Within r²SCAN+rVV10, Ge2Te2S (space group Cmc21) is found to have a first-neighbor distance r(Ge–S) of 2.34 Å and a first-neighbor distance r(Ge–Te) of 2.79 Å.
MgPd5Zn4 (space group P4/mmm) was studied in r2SCAN, where its electric field gradient V_zz at Mg equals -0.66 ×10²¹ V/m², its electric field gradient asymmetry η at the magnesium nucleus equals 0.00, its absolute value of eQV_zz/h at the magnesium nucleus equals 3.16 MHz and its highest-frequency Mg NQR line equals 0.948 MHz.
SrZnCo2F8 (space group P2/m, monoclinic) was studied in r²SCAN+U shifted to the HSE06 gap, where its direct absorption onset at α = 1 μm⁻¹ equals 5.45 eV, its calculated absorption edge offset above E_g equals 0.44 eV, its direct absorption onset at α = 10 μm⁻¹ equals 7.19 eV, its coefficient of direct absorption for 589 nm light equals 0.00 per μm and its maximum theoretical PV efficiency for a 0.5-micrometer-thick absorber (direct absorption only) equals 0.0 %.
BaZnP (space group C2/m, monoclinic) was studied in r²SCAN+rVV10, where its imaginary dielectric function ε_2 (interband only) at 0.5 eV equals 1.6, its imaginary dielectric function ε_2 (interband only) at 0.75 eV equals 2.7, its imaginary dielectric function ε_2 (interband only) at 1 eV equals 3.8, its imaginary dielectric function ε_2 (interband only) at 1.25 eV equals 7.0, its imaginary dielectric function ε_2 (interband only) at 1.5 eV equals 6.1 and its imaginary dielectric function ε_2 (interband only) at 2 eV equals 6.4.
Within r²SCAN+rVV10, Sr3Th2PuAs6 (space group C2/m, monoclinic) is found to have an E_f of -1.51 eV/atom.
Ag3ReCl2F6 (space group C2/m, monoclinic) was studied in r2SCAN, where its atomic volume equals 17.7 A^3/atom.
Ni6Cu5Zn (space group Immm, orthorhombic) was studied in r2SCAN, where its E_f equals 0.02 eV/atom.
Cs2PbMnBr6 (space group P-3m1, trigonal) was studied in r²SCAN+U+rVV10, where its in-plane (ab) hole effective mass equals 2.1 m0 and its m_h* along c equals 2.9 m0.